When Be_Ni (site 1 of 2) in α-nickel(II) molybdate (substituted fraction x = 1/4) is calculated with OFR2, the net spin moment of the cell is 5.999 μB and the largest spin moment on one atom is 1.574 μB.

We ran PET-OMat-S (machine-learned potential) on HgZn₄STe₄ in R3m (remark: without LO-TO splitting) and found that its top optical phonon is 286 cm-1.

We ran HSE06 on a (112̄0) slab of YCuS₂ in P3m1 (film thickness 3.9 Å) and found that its surface energy is 0.55 J/m2.

When Pb_Ti (q = 0) in BaPbTi₂O₆ in Amm2 (30-atom supercell, referenced to the pure elements) is calculated with r2SCAN, the defect formation energy is 7.96 eV.

We ran PBEsol on As_Al in β-dialuminium titanium pentaoxide in Cmcm (substituted fraction x = 1/12) and found that its substitution energy is 6.12 eV.

We ran PBEsol on a (001) slab of IrSbTe in P2₁3 (film thickness 12.8 Å) and found that its electron affinity is 4.52 eV.

We ran EAM (force field) on a (001) slab of Ag₈Al₃ in C2/m (film thickness 10.1 Å) and found that its surface energy is 1.17 J/m2.

When Zr₃GeO₈ in P4̄3m is calculated with rigid-ion Morse (force field) (remark: doubtful: the cell and its end members may not have kept one structure), the energy of mixing from GeO2 and ZrO2 in the Pbcn structure is 97.38 meV/atom.

When V_Nb (q = 0) (site 1 of 5) in Nb₁₂Pd₃In in Pmmm (32-atom supercell, referenced to the pure elements) is calculated with PET-OMAD-S (machine-learned potential), the defect formation energy is 2.54 eV.

When a neutral As-on-Al antisite (site 4 of 4) in Al6AsSb5 in Pmm2 (48-atom cell) is calculated with r2SCAN, the mean outward shift of the defect site's first shell of neighbours is 0.123 Å and the largest shift of a host atom is 0.246 Å.

When Pb_In (site 1 of 6) in In₃AlN₄ in P3m1 (substituted fraction x = 1/18) is calculated with r2SCAN+rVV10, the substitution energy is 2.16 eV.

When a (110) slab of FePt₄Zn in P4/mmm (film thickness 3.9 Å) is calculated with r2SCAN, the net moment is 0.70 μB/atom.

When MgZrCo2 in Fm-3m is calculated with r2SCAN, the volume is 14.4 Å³/atom.

We ran HSE06 on Cd substituting for Pd in pyrite-type PdN2 in Pa-3 (6.25% Cd) and found that its calculated gap between filled and empty levels is 0.000 eV.

When TiSn₄S₉Se in Cm is calculated with rVV10, the energy of formation is -0.63 eV/atom.

When a (010) slab of Ti₂AgAl₃ in Cmmm (film thickness 6.2 Å) is calculated with PBEsol, the work function is 4.28 eV.

We ran N12-SX on a (010) slab of CsBeBr₃ in Cmc2₁ (film thickness 14.2 Å) (remark: doubtful: the cells may differ in a second way, such as a distortion that only some of them made, so their differences needn't come from the stated change) and found that its ionization energy is 7.04 eV.

We ran r2SCAN+rVV10 on the (10-10) surface of HfNiAuAl in P-3m1 (11.0 Å film) and found that its work function is 4.00 eV.

We ran SevenNet-0 (machine-learned potential) on Hf_Zr (site 2 of 2) in Zr₂Ta₂WC₅ in Cm (substituted fraction x = 1/6) and found that its substitution energy is -0.29 eV.

We ran LDA on Hf₃Ta₂Ga₃ in P6₃/mcm and found that its density of states within about 0.4 eV of the Fermi level is 0.594 states/eV per atom.

We ran PBEsol on the (11-20) surface of NaIrS2 in P-3m1 (5.4 Å film) and found that its work function is 4.39 eV.

When the (100) surface of MgSc2Sn2 in P4/mbm (7.4 Å film) is calculated with r2SCAN, the mean distance to the nearest neighbour is 2.930 Å, the distance between the film's outermost nuclei is 6.023 Å and the shortest distance between two atoms is 2.918 Å.

We ran r2SCAN on Hf_Sc in BaScAu in P4/nmm (substituted fraction x = 1/8) and found that its density of states within about 0.4 eV of the Fermi level is 1.219 states/eV per atom.

We ran PBEsol on Cd₂SeS in Cmmm and found that its mean distance from S to its 4 nearest neighbours is 2.537 Å.